- a-SiO2 (4.1 OH/nm²), reaction [C2H3O2]* + AlMe2(OiPr) → Me* + [C2H3O2]AlMe(OiPr) (AlMe2(OiPr) = isopropoxodimethylaluminium) at a full inhibitor layer of acetic acid (bound by AcOH + OH* → C2H3O2* + H2O; 3.4 per nm²), less one molecule per cell,, 1.45 nm² cell, gas at 10 Pa: transition-state theory on rev-vdW-DF2//r²SCAN+rVV10 (remark: not checked against measurements; a higher saddle may lie on the way; an unconfirmed saddle; one patch of a glass that a learned potential made; the slab has a lower form; with estimated vibrations) log10 of the net rate per site in s⁻¹, ignoring competing reactions (150 °C) -7.4, log10 of the net rate per site in s⁻¹, ignoring competing reactions (250 °C) -6.5, log10 of the net rate per site in s⁻¹, ignoring competing reactions (350 °C) -6.0